Calculated properties

Within r2SCAN, ordered Sn0.5Ge0.25Si0.25 (P2_1/m) is found to have an average volume per atom of 27.9 Å³ per atom. ordered Ba0.5Ca0.5AuSb (C2/m) was studied in SevenNet-0 (machine-learned potential), where its average volume per atom equals 28.7 Å³ per atom. SnTiHf2S8 (C2/m) was studied in rVV10, where its average volume per atom equals 22.4 Å³ per atom. IrFe5 (P4/mmm) was studied in r2SCAN, where its average volume per atom equals 12.4 Å³ per atom. Within r2SCAN, NiPtSr2O6 (R-3) is found to have an average volume per atom of 11.7 Å³ per atom. WCl4 (C2/m) was studied in LDA, where its average volume per atom equals 20.1 Å³ per atom. Within SevenNet-l3i5 (machine-learned potential), Al2Si2O7 (P2_1/c) is found to have an average volume per atom of 10.7 Å³ per atom. Within r2SCAN, RhIr2La4 (C2/m) is found to have an average volume per atom of 28.6 Å³ per atom. In2CoZr3Hf3 (P-62m) was studied in BEEF-vdW, where its average volume per atom equals 21.4 Å³ per atom. Ni4Pd4Mn (I4/mmm) was studied in PBEsol, where its average volume per atom equals 12.6 Å³ per atom. Y2SSe2 (C2/m) was studied in PBEsol, where its average volume per atom equals 26.6 Å³ per atom. Within r2SCAN, Ni2MnSc3 (P4/mmm) is found to have an average volume per atom of 16.7 Å³ per atom. Ag8Al3Ga (Cm) was studied in PET-MAD-S 1.6 (machine-learned potential), where its average volume per atom equals 16.7 Å³ per atom. WSnS4 (Pmmn) was studied in r²SCAN+rVV10+SOC, where its average volume per atom equals 20.9 Å³ per atom. SnSc3O (P4/mbm) was studied in r2SCAN, where its average volume per atom equals 17.7 Å³ per atom. ordered Hf0.5Zr0.5O2 (I4_1/amd) was studied in PBEsol, where its average volume per atom equals 10.7 Å³ per atom. Cs5HBr4 (I4/mmm) was studied in PET-OMat-S (machine-learned potential), where its average volume per atom equals 48.3 Å³ per atom. Al3W (Fmmm) was studied in PET-OMAD-S (machine-learned potential), where its average volume per atom equals 14.9 Å³ per atom. Within PBEsol, SrSe2 (C2/c) is found to have an average volume per atom of 28.0 Å³ per atom. Within PET-OMat-S (machine-learned potential), Mo2IrCo (P4/mmm) is found to have an average volume per atom of 14.0 Å³ per atom. Within PBEsol, Ir8FeMnTa6 (Immm) is found to have an average volume per atom of 14.9 Å³ per atom. In2MgSiO6 (I4/m) was studied in r2SCAN, where its average volume per atom equals 10.0 Å³ per atom. Within PBEsol, Zn7Ga3 (P-1) is found to have an average volume per atom of 15.2 Å³ per atom. ordered HgAl2.5In1.5Sb4Te (Pm) was studied in r2SCAN, where its average volume per atom equals 32.2 Å³ per atom.